Simulation summary

Within PBE+U, YLu2Fe3O9 (Cmc21) is found to have a ΔH_f of -2.92 eV atom⁻¹.
Within HSEsol, a sheet of AgBiPCl (-1% in-plane biaxial strain) (remark: doubtful) is found to have a CBM depth below vacuum of 3.59 eV.